First-principles data

## ordered Cd0.25Zn0.75O (space group Amm2), V_{Zn}[0] defect (site 2 of 2), 32 atoms/cell
PW91 results
total spin moment m_s of the cell: 1.925 μ_B
largest single-site spin moment (m_max): 0.341 μ_B

## Ta (space group Im-3m), neutral Ta vacancy, 32-atom cell
r²SCAN results
mean density of states in a window of roughly ±0.4 eV centred on E_F: 1.166 states/eV per atom